DFT results

Within r2SCAN, Ba2AlPbS6 (P4/mmm, #123) is found to have a density of 4.608 g/cm³, a mean distance to the nearest neighbour of 2.627 Å, a lattice constant a of 5.032 Å, a lattice constant c of 9.980 Å and a mean distance from the Al site to its 2 nearest neighbours of 2.267 Å.